formula  symmetry  case  functional  result
(010) orthorhombic Li2TlCl3 surface  No. 71  thickness t = 12.8 Å  HSE  average distance from each atom to its closest neighbor 2.535 Å; slab thickness d between the centres of the outermost atoms 10.64 Å; shortest interatomic distance 2.347 Å
(001) tetragonal Nb2Ru surface  No. 139  thickness t = 19.1 Å  r²SCAN  average distance from each atom to its closest neighbor 2.730 Å; slab thickness d between the centres of the outermost atoms 17.47 Å; shortest interatomic distance 2.674 Å
Li2BaAs2  I4/mmm  (100) surface, 13.5 Å film  HSE  average distance from each atom to its closest neighbor 2.683 Å; slab thickness d between the centres of the outermost atoms 12.28 Å; shortest interatomic distance 2.442 Å
(010) monoclinic Sr5SnSe6 surface  No. 12  thickness t = 19.6 Å  r²SCAN  average distance from each atom to its closest neighbor 3.031 Å; slab thickness d between the centres of the outermost atoms 17.72 Å; shortest interatomic distance 2.865 Å
(100) tetragonal KCuFCl2 surface  No. 140  thickness t = 13.9 Å  r²SCAN  average distance from each atom to its closest neighbor 2.298 Å; slab thickness d between the centres of the outermost atoms 13.82 Å; shortest interatomic distance 1.940 Å
(11-20) trigonal Ta3W2Mo surface  No. 156  thickness t = 9.1 Å  r²SCAN  average distance from each atom to its closest neighbor 2.712 Å; slab thickness d between the centres of the outermost atoms 6.961 Å; shortest interatomic distance 2.667 Å
CaPtGa2  Cmcm  (001) surface, 3.5 Å film  r²SCAN  average distance from each atom to its closest neighbor 2.605 Å; slab thickness d between the centres of the outermost atoms 2.521 Å; shortest interatomic distance 2.521 Å
(010) monoclinic FeSeS surface  No. 14  thickness t = 13.8 Å  HSE  average distance from each atom to its closest neighbor 2.259 Å; slab thickness d between the centres of the outermost atoms 12.73 Å; shortest interatomic distance 2.209 Å
FrK2CrO4  I-42m  (100) surface, 9.6 Å film  r²SCAN  average distance from each atom to its closest neighbor 2.084 Å; slab thickness d between the centres of the outermost atoms 8.155 Å; shortest interatomic distance 1.671 Å
(010) monoclinic CaLa2ZrO6 surface  No. 14  thickness t = 9.0 Å  HSE  average distance from each atom to its closest neighbor 2.145 Å; slab thickness d between the centres of the outermost atoms 7.737 Å; shortest interatomic distance 1.942 Å
AsSe2  C2/m  sheet, 1 layer  HSE06+D3  average distance from each atom to its closest neighbor 2.355 Å; vertical distance between the top and bottom atoms 3.053 Å; lattice parameter a 3.844 Å; cell length b 14.99 Å
LiSnBr3  R3c  (11-20) surface, 10.8 Å film  GGA-PBEsol  average distance from each atom to its closest neighbor 2.631 Å; slab thickness d between the centres of the outermost atoms 9.777 Å; shortest interatomic distance 2.514 Å
(101) tetragonal Hf3Zn2 surface  No. 123  thickness t = 12.7 Å  r²SCAN  average distance from each atom to its closest neighbor 2.838 Å; slab thickness d between the centres of the outermost atoms 12.44 Å; shortest interatomic distance 2.764 Å
MoRu2  C2/m  (110) surface, 7.8 Å film  r²SCAN  average distance from each atom to its closest neighbor 2.508 Å; slab thickness d between the centres of the outermost atoms 7.107 Å; shortest interatomic distance 2.412 Å
(10-10) rhombohedral CoNi3 surface  No. 166  thickness t = 4.9 Å  r²SCAN  average distance from each atom to its closest neighbor 2.391 Å; slab thickness d between the centres of the outermost atoms 4.100 Å; shortest interatomic distance 2.362 Å
(11-20) hexagonal CaYRh4Sn2 surface  No. 187  thickness t = 11.1 Å  r²SCAN  average distance from each atom to its closest neighbor 2.706 Å; slab thickness d between the centres of the outermost atoms 8.870 Å; shortest interatomic distance 2.603 Å